Crystal  Space group  System  Method  Remark  Result
amorphous indium-zinc oxide (5:1 In:Zn)  -  O atom (bonded to 4 In at 2.15 to 2.29 Å), sample 4, generated by quenching, no defect introduced  LAK on r2SCAN geometries  such values missed their lab check; a learned potential made the glass  ¹⁷O quadrupolar coupling constant C_Q 0.90 MHz
bilayer of GaSe-type GaInS2 (S-In-Ga-S from the bottom) on GaSe-type GaInS2 (S-Ga-In-S from the bottom) in AbbA BccB stacking  -  stacking sequence read from the bottom up, capital letters denote anions  rev-vdW-DF2 with spin-orbit coupling  not checked against measurements  VBM relative to the vacuum level above (at 0.21 of the way from Γ to K) -6.082 eV; fraction of the VBM state localized on layer 1 from the bottom 50 %; fraction of the VBM state localized on layer 2 from the bottom 50 %; conduction band edge at Γ with respect to the vacuum level above the slab -4.679 eV; proportion of the conduction-band-edge state localised in layer 1 from the bottom 50 %; proportion of the conduction-band-edge state localised in layer 2 from the bottom 50 %
a-InGaZnO (In:Ga:Zn = 1:1:2)  -  O atom (neighbours Ga at 1.85 Å (which has 4 O), Zn at 1.90 Å (4 O), Ga at 1.93 Å (3 O); 3.07 Å from the defect) at an O vacancy (charge 0; the missing O was bonded to 1 Ga and 2 Zn; nearest metals Zn at 1.6 Å, Ga at 1.6 Å, Zn at 2.1 Å, Zn at 3.3 Å and Ga at 3.3 Å)  LAK on r2SCAN geometries  such values missed their lab check; a learned potential made the glass; includes a lasting rearrangement of the glass  ¹⁷O quadrupolar coupling constant C_Q 4.68 MHz; asymmetry parameter of the nuclear quadrupole interaction 0.27
vacancy-compensated Gd-doped HfO2 (monoclinic, P21/c) with 6.25% Gd on cation sites and 1.56% vacancies on O sites  -  coherent with the (001) plane of the polar phase at -1% biaxial strain, in its own most stable orientation, one SQS supercell (Hf30Gd2O63)  r2SCAN meta-GGA  not checked against measurements  energy relative to the polar orthorhombic Pca2_1 film -32.3 meV per formula unit
Ge (germanium)  Fd-3m  ordered Si-for-Ge substitution (1 per 32 Ge sites), I-43m Ge31Si cell, zero net charge, [111] tensile loading, transverse and shear stresses relaxed  r2SCAN meta-GGA  -  ΔV/V_0 at 1% tensile strain 0.8 %; ΔV/V_0 at 2.5% tensile strain 1.7 %; ΔV/V_0 at 5% tensile strain 3.8 %; ΔV/V_0 at 7.5% tensile strain 5.8 %; ΔV/V_0 at 10% tensile strain 7.9 %; ΔV/V_0 at 12.5% tensile strain 10.0 %
cleavage of the Al–As bond by HBr in water for the AlCl2(H2O)-AsH2 cluster model of AlAs  -  reactants plus 3 explicit H2O, preformed etchant complex conc. 1 M, direct non-adduct route  ωB97M-V/SMD//B3LYP-D4  this method missed its lab check; includes the metal's uptake of water; the metal may hold too few waters  free energy of the pre-reaction complex with respect to the isolated reactants at 25 °C 7.9 kJ mol⁻¹; ΔG‡ of the first step (H transfer) measured from the separated reactants at 25 °C 27.5 kJ mol⁻¹; relative Gibbs free energy of the intermediate at 25 °C (bond not yet cleaved, nothing new on the metal centre apart from water, separated reactants = 0) -80.6 kJ mol⁻¹; Gibbs energy of TS II relative to the separated reactants, Al–Br bond formation and Al–As bond cleavage, 25 °C -46.2 kJ mol⁻¹; Gibbs free energy of the product complex relative to the separated reactants at 25 °C -82.1 kJ mol⁻¹
gaseous Se(tBu)2  -  name: bis(tert-butyl)selenium  PBE0-D3(BJ)//ωB97X-D3(BJ)  not checked against measurements; the ion is at best metastable  adiabatic EA (anion relaxes to weakly associated fragments) -0.15 eV; vertical electron detachment energy of the weakly bound anionic fragment complex 1.99 eV
near-interface C interstitial in nitrided SiO2/4H-SiC on the polar faces  -  5.4 Å into the 4H-SiC from interface 2, the C face, (000-1), of 4H-SiC against nitrided SiO2, bonded to 1 C + 2 Si at charge +2, bonded to 4 Si at charge -2  HSE06 hybrid DFT  one site in one model; this method missed its lab check; includes rebonding  fixed-geometry 0 → -1 level above the valence-band edge of 4H-SiC 3.16 eV; lattice relaxation energy following the vertical 0 → -1 transition 0.45 eV; fixed-geometry -1 → 0 level above the valence-band edge of 4H-SiC 1.91 eV; lattice relaxation energy following the vertical -1 → 0 transition 0.79 eV; ΔQ = (Σ m_i ΔR_i²)^½ between charge states 0 and -1 2.1 amu^½ Å
Pb2ZrTiO6  R3m  Fe on Ti's site  DD-RSH-CAM  less sure for a partly filled d or f shell; the carriers may be the host's own; a charge may not be stable; this method missed its lab check  (4-/1-) thermodynamic transition level above the valence band edge 2.81 eV; (4-/1-) thermodynamic transition level below the conduction band edge 1.61 eV
shorted MIM capacitor with a wurtzite Al0.67Sc0.33N(0001) dielectric and Mo(110) electrodes  -  8 cation planes thick, ordered alloy with zigzag chains of the rarer cation, bcc Mo strained to fit the film, abrupt single-domain model, with 1/3 N removed for each outermost cation at its top interface, polarized away from the top interface, planes counted from the interface that the polarization points away from  r2SCAN+rVV10  not checked against measurements  average atoms-in-molecules (AIM) charge per cation in cation layer 1 1.81 e; average atoms-in-molecules (AIM) charge per cation in cation layer 2 2.22 e; average atoms-in-molecules (AIM) charge per cation in cation layer 3 2.22 e; average atoms-in-molecules (AIM) charge per cation in cation layer 4 2.22 e; average atoms-in-molecules (AIM) charge per cation in cation layer 5 2.22 e; average atoms-in-molecules (AIM) charge per cation in cation layer 6 2.22 e
adsorbate-free amorphous InGaZnO4  -  etch step NF3(g) → F (on 2 Zn) + NF2 (on 1 O) (NF3 breaking its N-F bond), simulation box with 1.16 nm² in-plane area  transition-state theory on HSE06-D3(BJ)//r2SCAN+rVV10  not checked against measurements; one patch of a glass that a learned potential made  log10 of the elementary-step rate per free surface site in s⁻¹ from the gas at p = 1 Torr and T = 25 °C -2.7; log10 of the elementary-step rate per free surface site in s⁻¹ from the gas at p = 1 Torr and T = 250 °C -0.7; log10 of the elementary-step rate per free surface site in s⁻¹ from the gas at p = 1 Torr and T = 600 °C 0.5; log10 k (k in s⁻¹, reaction from the adsorbed state, 25 °C) 2.9; log10 k (k in s⁻¹, reaction from the adsorbed state, 250 °C) 7.0; log10 k (k in s⁻¹, reaction from the adsorbed state, 600 °C) 9.2
AlI3/Al3Sc(111) (Al/Sc termination, acac precoverage 2.5 × 10¹⁴ cm⁻²)  -  2.03 nm² cell, acac: acetylacetonate  rev-vdW-DF2  the layer rearranges into a higher form than its reference, and a lower one may exist; an adsorbed state may be short-lived  Bader net charge Q_ads -0.91 e; adsorption-induced work function change 0.20 eV; highest adsorbate normal-mode frequency (harmonic approximation) 309 cm⁻¹